{"compound": "Mg2C3", "space_group": "C2/m", "system": "(100) surface, 4.7 Å film", "method": "DFT (r2SCAN)", "electron affinity χ [eV]": 2.60}
{"compound": "SrAu3Si2 (strontium gold silicide)", "space_group": "C2/m", "method": "WC", "DOS within ~0.4 eV of E_F [states/eV per atom]": 0.375}
{"compound": "CdHgZn2S4 (cadmium mercury zinc sulfide)", "space_group": "Pm", "system": "Cd-site Cu (Cu_Cd), substitution level 1/4", "method": "DFT (r2SCAN)", "energy of substitution [eV]": 1.34}
{"compound": "FeCoPt6Cu8", "space_group": "P-1", "method": "DFT (r2SCAN)", "mean separation ⟨d⟩ between iron and its 12 closest neighbors [Å]": 2.637}